We ran LAK on r2SCAN geometries on an O atom (bonded to 2 In and 1 Ga; 2.81 Å from the defect) at an O vacancy (charge +2; the missing O was bonded to 3 In and 1 Zn; nearest metals In at 2.2 Å, In at 2.2 Å, In at 2.4 Å, Zn at 2.9 Å and In at 3.6 Å) in amorphous oxide with a metal composition of In:Ga:Zn = 2:1:1 (remark: such values missed their lab check; a learned potential made the glass; includes a lasting rearrangement of the glass) and found that its nuclear quadrupole coupling constant C_Q of ¹⁷O is 3.91 MHz.
We ran harmonic transition-state theory on optB88-vdW//rev-vdW-DF2 on NO* + * → N* + O* on Si-terminated CoSi2(111), with * a surface site (remark: the same calculation in rev-vdW-DF2 missed its lab check on barriers; the surface itself rearranges) and found that its log10 of the reverse rate coefficient in s⁻¹ per surface site at 300 °C, for unit coverages of the reacting species is -3.3.
When an In atom (neighbours O at 2.10, 2.12, 2.16, 2.19, 2.22 and 2.39 Å; nearest metal In at 3.21 Å) in amorphous InGaZnO4 (defect-free, quenched sample 2) is calculated with HSE06 ΔSCF on r2SCAN geometries (remark: not checked against measurements; a learned potential made the glass), the In 3d XPS binding energy shift vs. the mean over In atoms in the defect-free film is -0.10 eV.
We ran r2SCAN on HSE06 geometries on a vacancy–vacancy defect pair (VAl–VN) in w-AlN (charge -1, spin 1/2, about Cs symmetry, nucleus: Al with 3 N at 1.82 to 1.84 Å, 3.37 Å from the atom with the most spin) and found that its ²⁷Al CQ is 24.4 MHz and its spin density integrated over the atom's Voronoi cell is 0.172 electrons.
We ran B2GP-PLYP-D3(BJ)//ωB97X-D3(BJ) on the reaction COCl2(g) → CCl2(g) + O(g) (remark: not checked against measurements) and found that its BDE at 0 K is 7.19 eV.
We ran HSE06 on r2SCAN geometries on an O atom (bonded to 1 In, 1 Ga and 1 Zn at 1.81 to 2.17 Å) (the lower in coupling of 2 such) in amorphous oxide with a metal composition of In:Ga:Zn = 3:1:2 (pristine structure from quench run 7) (remark: such values missed their lab check; a learned potential made the glass) and found that its nuclear quadrupole coupling constant C_Q of ¹⁷O is 4.57 MHz.
When gaseous Ge(vinyl)4⁺ (doublet, rearranged, cation of: tetravinylgermane) is calculated with ωB97X-D3(BJ), the zero-point vibrational energy (ZPVE) is 4.655 eV.
When the reaction C4H2(g) → CHCCC(g) + H(g) (parent molecule: butadiyne) is calculated with r2SCAN-D4//ωB97X-D3(BJ) (remark: not checked against measurements), the BDE at 0 K is 5.38 eV.
When CH3CH_ads → CH2CH_ads + H_ads on silicon-terminated tetragonal WSi2(112) is calculated with rev-vdW-DF2 (remark: not checked against measurements; the surface itself rearranges), the ΔE_rxn (species adsorbed separately) is -0.04 eV.
We ran rev-vdW-DF2 on Ti(HI)NI3 on N/Ti-terminated TiN(100) and found that its Bader net charge Q_ads is -1.13 e, its Δφ on adsorption at 1.07 nm² per adsorbate is 1.15 eV and its highest harmonic wavenumber of the adsorbate is 2164 cm-1.
We ran HSE06 on iron in an interstitial position (Fe_i) in cubic BAs [No. 216] and found that its nearest-neighbour distance dNN of Fe (neighbour: B), charge +1 is 2.09 angstrom.
When the reaction Mo(NtBu)2(NMe2)2 → Mo(NtBu)2(NMe2)* + NMe2* (Mo(NtBu)2(NMe2)2 = bis(tert-butylimido)bis(dimethylamido)molybdenum) at a full inhibitor layer of aniline (bound by aniline → C6H6N* + ½ H2; 2.0 per nm²) on W(110) (clean surface) (lateral cell area 1.48 nm², under 10 Pa of gas) is calculated with transition-state theory on r2SCAN+rVV10 (remark: not checked against measurements; an unconfirmed saddle; with estimated vibrations), the log10 of the prefactor of the reaction from the adsorbed state in s⁻¹ at 250 °C is 9.3 and the log k (base 10, k in s⁻¹) for the surface reaction from the adsorbed state at 250 °C is 0.0.
We ran LDA on the polar Pca2₁ phase of ZrO2 with 6.25 cat.% Y and compensating vacancies on 1.56% of O sites ((111) film under -1% biaxial strain, one quasirandom Zr30Y2O63 supercell, lowest of the unconstrained polarization-reversal paths found, 32 f.u. reversed) (remark: not checked against measurements) and found that its ferroelectric switching energy barrier is 23.2 meV per formula unit.
When the gas-phase reaction Ir(MeCp)(cod) + NH3 → Ir(NH2)(cod) + MeCpH (cod: 1,5-cyclooctadiene) is calculated with transition-state theory on CCSD(T)//ωB97M-V (remark: not checked against measurements; the saddle lies below the separated products; a species has a lower, rearranged form; the barrier from the reactants' complex may be much higher), the log10 of the rate per molecule in s⁻¹ at a co-reactant partial pressure of 100 Pa and 200 °C is -15.9, the log10 of the rate per molecule in s⁻¹ at a co-reactant partial pressure of 100 Pa and 300 °C is -11.5 and the log10 of the rate per molecule in s⁻¹ at a co-reactant partial pressure of 100 Pa and 400 °C is -9.3.
When V_Al at the (111) APB in Al3Sc [No. 221] (shift vector (1/2)[1-10], taking its bulk site as zero) is calculated with r2SCAN (VASP) (remark: not checked against measurements), the site energy at 1.1 Å from the fault center with 8 Al and 4 Sc neighbors is 0.277 eV, the site energy at 1.1 Å from the fault center with 9 Al and 3 Sc neighbors is -0.313 eV, the site energy at 3.5 Å from the fault center with 4 Sc and 8 Al neighbors is 0.161 eV and the site energy at 10.6 Å from the fault center with 4 Sc and 8 Al neighbors is 0.002 eV.
We ran rev-vdW-DF2 on an ordered monolayer of the phosphonic acid C6H6F9O3P (R-PO(OH)2 → RPO3H* + H*, R = 1H,1H,2H,2H-perfluorohexyl, H* on a surface anion) on adsorbate-free α-Al2O3(0001) (3.41 molecules/nm², 2 per cell) (remark: this kind of calculation missed its lab check; such tilts were far too large; protons moved, so the layer isn't quite the equation's product; includes a rearrangement of the surface) and found that its mean polar angle of the tail axes w.r.t. the surface normal is 41 °.
We ran PBEsol on HSE06 geometries on a vacancy of O next to a vacancy of O in HfSiO4 [I41/amd] (charge +1, spin 1/2, about C2v symmetry) and found that its integrated spin density summed over all Hf sites is 0.33 electrons, its integrated spin density summed over all O sites is 0.30 electrons and its integrated spin density summed over all Si sites is 0.38 electrons.
We ran r2SCAN on interstitial H paired with Ru substituting for Cu in Cu [No. 225] (108-atom host supercell) and found that its d(Ru–H) in the lowest-energy structure found is 1.73 angstrom.
When thermal ALD of Ni2Si on Ni-terminated δ-Ni2Si(100) (axes b < a < c) from Ni(EtCp)2, then Si2H6 (doses: 10 Pa for 2 s then 100 Pa for 10 s, with 5 s purges) is calculated with a mean-field microkinetic model on rev-vdW-DF2 (worse than guessing on published processes) (remark: this model missed its lab check; growth from the precursor alone may be false; the model has no sink for the precursor's carbon, so any that stays limits growth; saturation is unsure, as dense layers rebuild the surface; unlimited, CVD-like growth from an endless supply of gas, off the film's composition, with solid C favoured), the net growth per cycle of nickel at a deposition temperature of 200 °C is 0.21 atoms/nm² and the net growth per cycle of silicon at a deposition temperature of 200 °C is 0.42 atoms/nm².
We ran RPBE//r2SCAN+rVV10 on the etch step (*O)2SiF2 + Cl2(g) → (*O)SiClF2 + *OCl (Cl2 breaking the Si-O back bond; once the site has reacted with 1 HF) on amorphous SiO2 with a surface OH concentration of 4.1 × 10¹⁴ cm⁻² (at the Si atom initially bonded to two F (1.57, 1.58 Å) and two O (1.61, 1.61 Å), 1.61 Å bond cleaved, 1.45 nm² surface cell) (remark: r2SCAN+rVV10 missed its lab check on barriers; a lower path may exist; one patch of a glass that a learned potential made; one site of one small amorphous model; the surface is metastable, as it has a lower form) and found that its ΔE‡ relative to the adsorbed reactants is 2.61 eV, its TS energy relative to isolated reactants is 2.72 eV, its reverse activation energy is 1.73 eV and its overall forward barrier (maximum energy rise between any two states in reaction order) is 2.72 eV.
When an isolated pair of neutral Sc and Ga atoms (lowest electronic state found, relative to the separate atoms) is calculated with scalar-relativistic MP2 (remark: not checked against measurements), the interatomic potential at 1.1 Å is 63.11 eV, the interatomic potential at 1.2 Å is 41.09 eV, the interatomic potential at 1.3 Å is 26.96 eV, the interatomic potential at 1.4 Å is 17.83 eV, the interatomic potential at 1.5 Å is 11.86 eV and the interatomic potential at 1.6 Å is 7.881 eV.
We ran r2SCAN+rVV10//rev-vdW-DF2 on CH2N* dissociation to HCN* + H* at the (111) surface of rhodium (remark: not checked against measurements; the slab's lower magnetic state isn't used) and found that its ΔE_rxn (species adsorbed separately) is 0.07 eV.
When w-AlN:Lu with Lu at 16.7% of cation sites ((0001) film with εxx = εyy = -1% in the film plane, one Al40Lu8N48 SQS supercell, all dipoles reversed together via the layered hexagonal structure) is calculated with LDA (remark: not checked against measurements), the ferroelectric switching energy barrier is 422.9 meV per formula unit, the ΔE between final and initial polarization states, E_final − E_initial, with dopants kept on their original sites is 3.2 meV per formula unit and the ferroelectric polarization Ps along c, half of the total reversal 2P_s is 128.4 μC cm⁻².
We ran r2SCAN-D4//ωB97X-D3(BJ) on the gas-phase dissociation SnMeBr3 → SnMeBr2 + Br (remark: not checked against measurements) and found that its BDE at 0 K is 3.15 eV.
When hydrogen in an interstitial position (H_i) in Ir [No. 225] is calculated with r2SCAN, the relaxation volume V_rel calculated with a supercell of 216 lattice sites is 2.7 Å3, the separation between the defect atom and its nearest Ir neighbour is 1.97 angstrom and the Bader charge on the H point-defect atom is -0.02 e.
We ran PBE0-D3(BJ) on gaseous Pd(dmamp)2 (dmamp: 1-dimethylamino-2-methyl-2-propoxo) and found that its electric dipole moment is 0.34 D, its energy of the highest-lying occupied molecular orbital is -5.26 eV, its calculated E_LUMO − E_HOMO is 4.89 eV, its zero-point vibrational energy (ZPVE) is 1056.3 kJ/mol, its standard entropy S° at 298 K is 592 J/(mol K) and its harmonic wavenumber of the strongest infrared band is 3014 cm-1.
We ran harmonic transition-state theory on optB88-vdW//rev-vdW-DF2 on the reaction AlH(N(CH3)3)* → AlH* + N(CH3)3* on Al-terminated γ-TiAl(110) (remark: the same calculation in rev-vdW-DF2 missed its lab check on barriers) and found that its log₁₀ of the forward rate constant kf (s⁻¹) at 200 °C is 10.0, its log₁₀ of the forward rate constant kf (s⁻¹) at 300 °C is 10.6, its log₁₀ of the forward rate constant kf (s⁻¹) at 400 °C is 11.1 and its log10 of the reverse rate coefficient in s⁻¹ per surface site at 300 °C, for unit coverages of the reacting species is 7.5.
We ran r2SCAN on Fm3̄m Al0.67Sc0.33N with oxygen on 6.25% of its anion sites and charge-compensating vacancies on 2.08% of its cation sites (unstressed, disorder represented by a single Al31Sc16N45O3 quasirandom cell) (remark: not checked against measurements) and found that its lattice parameter a is 4.217 angstrom.
We ran LAK on r2SCAN geometries on an In atom (bonded to 6 O; 3.47 Å from the defect) at interstitial H (charge -1; as H on metal; nearest metals In at 1.8 Å, Ga at 2.3 Å, Ga at 2.9 Å, In at 3.0 Å and Ga at 3.2 Å) in amorphous In-Ga mixed oxide with a molar In-to-Ga ratio of 1:1 (remark: such values missed their lab check, which had only other elements; a learned potential made the glass; usually not the lowest form at this charge) and found that its C_Q(¹¹⁵In) is -195 MHz.
We ran RPBE on r2SCAN geometries on copper incorporated on the titanium sublattice (CuTi) in TiAl3 [No. 139] (element-rich limits at μi = μi(pure element) or where a vacancy formation energy reaches zero, other compounds neglected) (remark: not checked against measurements) and found that its heat of solution of bulk copper at the Ti-rich limit is 1.86 eV and its heat of solution of bulk copper at the Al-rich limit is 0.31 eV.
We ran transition-state theory on rev-vdW-DF2//r2SCAN+rVV10 (no better than guessing on published processes) on the initial uptake of MoO2Br2 after the inhibitor aniline (100 Pa; a full layer wherever it stays) on bare TiN(100) versus amorphous SiO2 with 4.1 OH per nm² (precursor pressure at the surface 10 Pa) (remark: this method missed its lab check on sticking probabilities; first steps on ideal surfaces, not a film's selectivity; one patch of a glass that a learned potential made; the limits are for a further step that takes 1 s or no time; the slab has a lower form; this approach missed its lab check on selectivity; uptake on TiN(100) is rough) and found that its lower limit of log10 of the uptake rate on TiN(100) over that on SiO2 at 250 °C is -9.3, its lower limit of log10 of the uptake rate on TiN(100) over that on SiO2 at 400 °C is -7.2, its lower limit of log10 of the uptake rate on TiN(100) over that on SiO2 at 550 °C is -5.9, its upper end of the estimated range of log10 of the TiN(100)-to-SiO2 uptake rate ratio at 250 °C is -6.2, its upper end of the estimated range of log10 of the TiN(100)-to-SiO2 uptake rate ratio at 400 °C is -4.8 and its upper end of the estimated range of log10 of the TiN(100)-to-SiO2 uptake rate ratio at 550 °C is -3.9.
When the oxygen–fluorine neutral-atom pair in isolation (lowest state found, repulsive part of V(R), classical collision of moving F with stationary O, lab-frame projectile energy) is calculated with scalar-relativistic r2SCAN (remark: not checked against measurements; the basis may hold a barely bound electron too tightly), the nuclear stopping cross section at 219 eV is 144 eV Å², the nuclear stopping cross section at 656 eV is 244 eV Å², the nuclear stopping cross section at 2187 eV is 351 eV Å² and the nuclear stopping cross section at 6562 eV is 370 eV Å².